{"formula": "H interstitial (H_i) near the interface, o-HfO2(100) on a-SiO2", "case": "6.1 Å into the orthorhombic HfO2 from interface 2, bonded to 1 O at charge +1, bonded to 2 Hf at charge -1", "xc": "DFT-HSE06", "remark": "one site in one model; a metastable level; the H stays a proton, with its electrons on the stack's own atoms; its depth differs with its charge; this method missed its lab check; includes rebonding", "ε_vert(0 → +1) − E_VBM(orthorhombic HfO2) [eV]": 3.78, "relaxation energy after the vertical transition from charge 0 to +1 [eV]": 1.81, "mass-weighted structural difference between the equilibrium geometries in charge states +1 and 0 [amu^½ Å]": 6.8}